HSE06 gives Pb5SnS5Te (P3m1) a computed largest eigenvalue gap in the neighborhood of the Fermi level of 0.359 eV and a computed HOMO-LUMO gap of 0.359 eV.

DD-RSH-CAM predicts that Al substituting for Ge in TiGeN2O (Cc) (1 in 6) has a computed largest eigenvalue gap in the neighborhood of the Fermi level of 3.220 eV, a computed HOMO-LUMO gap of 1.585 eV, a total spin magnetic moment of the cell of 1 μB and a largest on-site spin moment of 0.627 μB.

r2SCAN+rVV10 gives Cs2TiP2 (Ibam) a computed largest eigenvalue gap in the neighborhood of the Fermi level of 0.605 eV and a computed HOMO-LUMO gap of 0.605 eV.

HSE06 gives Nb substituting for Ta in LiTaCoGa (F-43m) (1 in 8) a computed largest eigenvalue gap in the neighborhood of the Fermi level of 1.550 eV and a computed HOMO-LUMO gap of 1.550 eV.